r²SCAN predicts that SrLaCuSbO6 in Pc has a Cu spin moment magnitude (with SOC) of 0.67 Bohr magnetons.
r²SCAN predicts that tetragonal MnFeIr₄Ga₂ in P4/mmm, No. 123 has a Mn spin moment magnitude (with SOC) of 3.78 Bohr magnetons, a Fe spin moment magnitude (with SOC) of 3.41 Bohr magnetons, an Ir spin moment magnitude (with SOC) of 0.45 Bohr magnetons and a total spin moment M_spin with spin–orbit coupling (SOC) of 8.98 μB per formula unit.
r²SCAN gives CmCr2B6 in Immm an abs(m_s) on Cm (SOC) of 6.33 Bohr magnetons, a Cr spin moment magnitude (with SOC) of 0.40 Bohr magnetons and a total spin moment M_spin with spin–orbit coupling (SOC) of 5.57 μB per formula unit.
r2SCAN+U gives NaLiNpBr6 in P-31c a Np spin moment magnitude (with SOC) of 2.84 Bohr magnetons and a total spin moment M_spin with spin–orbit coupling (SOC) of 2.88 μB per formula unit.
r²SCAN predicts that orthorhombic CsPuTaO₆ in Imma, No. 74 has a Pu spin moment magnitude (with SOC) of 1.79 Bohr magnetons.
r2SCAN+rVV10 predicts that monoclinic Cs₂Bi₂PaS₆ in C2/m, No. 12 has a Pa spin moment magnitude (with SOC) of 0.81 Bohr magnetons and a total spin moment M_spin with spin–orbit coupling (SOC) of 0.90 μB per formula unit.
r²SCAN gives hexagonal NiPt in P-6m2, No. 187 a Ni spin moment magnitude (with SOC) of 0.93 Bohr magnetons, a Pt spin moment magnitude (with SOC) of 0.30 Bohr magnetons and a total spin moment M_spin with spin–orbit coupling (SOC) of 1.15 μB per formula unit.
r2SCAN+rVV10 gives triclinic Rb₂HgPuCl₆ in P-1, No. 2 a Pu spin moment magnitude (with SOC) of 3.69 Bohr magnetons and a total spin moment M_spin with spin–orbit coupling (SOC) of 3.84 μB per formula unit.
r²SCAN predicts that trigonal Hf₃NbZn₈ in P3m1, No. 156 has a Nb spin moment magnitude (with SOC) of 0.77 Bohr magnetons and a total spin moment M_spin with spin–orbit coupling (SOC) of 3.50 μB per formula unit.
r²SCAN predicts that tetragonal V₂Ir₃Al in P4/mmm, No. 123 has a V spin moment magnitude (with SOC) of 0.73 Bohr magnetons.
r²SCAN predicts that tetragonal Pd₃PtAu₂ in P4/mmm, No. 123 has a Pt spin moment magnitude (with SOC) of 0.24 Bohr magnetons and a total spin moment M_spin with spin–orbit coupling (SOC) of 0.59 μB per formula unit.
r2SCAN+U gives Tl2InPuBr6 in P21/c a Pu spin moment magnitude (with SOC) of 4.64 Bohr magnetons and a total spin moment M_spin with spin–orbit coupling (SOC) of 4.85 μB per formula unit.
r2SCAN+rVV10 predicts that tetragonal BaSrBi in P4/nmm, No. 129 has a Sr spin moment magnitude (with SOC) of 0.20 Bohr magnetons.
r2SCAN+U predicts that monoclinic Na₃LiPu₂O₆ in C2/m, No. 12 has a Pu spin moment magnitude (with SOC) of 3.39 Bohr magnetons.
r2SCAN+U gives MgNiPuO6 in C2/c a Ni spin moment magnitude (with SOC) of 0.98 Bohr magnetons, a Pu spin moment magnitude (with SOC) of 1.02 Bohr magnetons and a total spin moment M_spin with spin–orbit coupling (SOC) of 0.05 μB per formula unit.
r²SCAN predicts that NiIr3 in P4/mmm has a Ni spin moment magnitude (with SOC) of 0.26 Bohr magnetons and a total spin moment M_spin with spin–orbit coupling (SOC) of 0.31 μB per formula unit.
r²SCAN gives tetragonal KBa₂IrO₄ in I4/mmm, No. 139 an Ir spin moment magnitude (with SOC) of 0.80 Bohr magnetons.
r²SCAN gives rhombohedral Rb₂PtNp₃O₁₂ in R-3m, No. 166 a Np spin moment magnitude (with SOC) of 0.92 Bohr magnetons and a total spin moment M_spin with spin–orbit coupling (SOC) of 0.95 μB per formula unit.
r²SCAN predicts that orthorhombic EuOsRhB₂ in F222, No. 22 has a Eu spin moment magnitude (with SOC) of 6.59 Bohr magnetons and a total spin moment M_spin with spin–orbit coupling (SOC) of 6.65 μB per formula unit.
r2SCAN+rVV10 predicts that rhombohedral Rb₄Pa₃PuSe₈ in R-3m, No. 166 has a Pu spin moment magnitude (with SOC) of 4.89 Bohr magnetons and a total spin moment M_spin with spin–orbit coupling (SOC) of 1.80 μB per formula unit.
r2SCAN+U predicts that Ra2CuTeO6 in C2/m has a Cu spin moment magnitude (with SOC) of 0.68 Bohr magnetons.
r²SCAN predicts that HfTiFe in Imma has a Hf spin moment magnitude (with SOC) of 0.35 Bohr magnetons, a Ti spin moment magnitude (with SOC) of 0.64 Bohr magnetons, a Fe spin moment magnitude (with SOC) of 2.01 Bohr magnetons and a total spin moment M_spin with spin–orbit coupling (SOC) of 0.27 μB per formula unit.
r²SCAN predicts that tetragonal Na₂SrPaF₈ in I-4m2, No. 119 has a Pa spin moment magnitude (with SOC) of 0.71 Bohr magnetons and a total spin moment M_spin with spin–orbit coupling (SOC) of 0.86 μB per formula unit.
r²SCAN predicts that monoclinic YUPu₂N₄ in P2/m, No. 10 has a U spin moment magnitude (with SOC) of 0.31 Bohr magnetons and a total spin moment M_spin with spin–orbit coupling (SOC) of 9.94 μB per formula unit.
r2SCAN+U gives monoclinic Am₂TaVO₆ in P2₁/c, No. 14 an Am spin moment magnitude (with SOC) of 5.61 Bohr magnetons, a V spin moment magnitude (with SOC) of 2.12 Bohr magnetons and a total spin moment M_spin with spin–orbit coupling (SOC) of 9.69 μB per formula unit.
r²SCAN gives tetragonal Pd₈Au in I4/mmm, No. 139 a Pd spin moment magnitude (with SOC) of 0.31 Bohr magnetons and a total spin moment M_spin with spin–orbit coupling (SOC) of 2.43 μB per formula unit.
r2SCAN+U predicts that Pu(SeO3)2 in P21/c has a Pu spin moment magnitude (with SOC) of 3.41 Bohr magnetons and a total spin moment M_spin with spin–orbit coupling (SOC) of 3.85 μB per formula unit.
r²SCAN predicts that HfTa3Fe8 in R3m has a Hf spin moment magnitude (with SOC) of 0.41 Bohr magnetons, a Fe spin moment magnitude (with SOC) of 2.38 Bohr magnetons and a total spin moment M_spin with spin–orbit coupling (SOC) of 15.76 μB per formula unit.
r²SCAN gives CeThIr2P2 in P-3m1 a Ce spin moment magnitude (with SOC) of 0.44 Bohr magnetons.
r²SCAN predicts that tetragonal TaNiPt₁₄ in P4/mmm, No. 123 has a Ni spin moment magnitude (with SOC) of 1.07 Bohr magnetons.
r²SCAN predicts that monoclinic Na₃CeSn₂S₆ in C2/m, No. 12 has a Ce spin moment magnitude (with SOC) of 0.36 Bohr magnetons and a total spin moment M_spin with spin–orbit coupling (SOC) of 0.68 μB per formula unit.
r²SCAN gives orthorhombic Ni₇Pt₅ in Pmmm, No. 47 a Ni spin moment magnitude (with SOC) of 0.95 Bohr magnetons, a Pt spin moment magnitude (with SOC) of 0.35 Bohr magnetons and a total spin moment M_spin with spin–orbit coupling (SOC) of 7.89 μB per formula unit.